DFT results

| Crystal | Symmetry | Case | Theory | Remark | Result |
|---|---|---|---|---|---|
| TiPd2Zn | I4/mmm | - | vdW-DF-C09 | doubtful: the average over energy may be far from the value at the Fermi level itself, and can even change the other way | DOS within ~0.4 eV of EF 0.732 states/eV per atom |
| Cu2Al3 | P-3m1 | Be substituting for Cu, 1 in 12 | BEEF-vdW | - | DOS within ~0.4 eV of EF 0.278 states/eV per atom |
| ordered Sn0.5Ge0.1875Si0.3125 | Pm | substitutional Bi impurity at the Sn site (site 7 of 8), 1 out of 16 | DFT (r2SCAN) | - | DOS within ~0.4 eV of EF 0.153 states/eV per atom |
| IrNi2 | I4/mmm | - | DFT (r2SCAN) | - | DOS within ~0.4 eV of EF 1.539 states/eV per atom |
| Mg3Y3Zn2Al | P31m | neutral Zn-site vacancy, 27 atoms/cell | DFT (LDA) | - | DOS within ~0.4 eV of EF 0.762 states/eV per atom |
| ScFe5Ga7 | Imm2 | neutral interstitial H atom, 26 atoms/cell | DFT-PBEsol | doubtful: it relaxed to a cell whose proportions differ from the given one's by over 8% | DOS within ~0.4 eV of EF 0.619 states/eV per atom; electron spin polarization in an energy window around EF -21.58 %; net spin magnetisation per cell 16.53 Bohr magnetons; largest single-site spin moment (m_max) 2.152 Bohr magnetons |
| orthorhombic platinum silicide | Pnma | substitutional Na impurity at the Si site, 1 out of 16 | DFT-PBEsol | - | DOS within ~0.4 eV of EF 0.226 states/eV per atom |
| ordered Hf0.5Zr1.5Pd | P4mm | - | LAK | - | DOS within ~0.4 eV of EF 0.646 states/eV per atom |
| Nb3Ge2 | P4/mbm | - | hybrid DFT (HSE06) | - | DOS within ~0.4 eV of EF 0.439 states/eV per atom |
| TaWMoP3 | R3 | Cr substituting for W, 1 in 4 | DFT-PBEsol | - | DOS within ~0.4 eV of EF 0.471 states/eV per atom |
| Ti4AuSbN2 | P-6m2 | - | optB86b-vdW | - | DOS within ~0.4 eV of EF 0.732 states/eV per atom |
| Nb6WIr | Amm2 | - | DFT-PBEsol | - | DOS within ~0.4 eV of EF 0.686 states/eV per atom |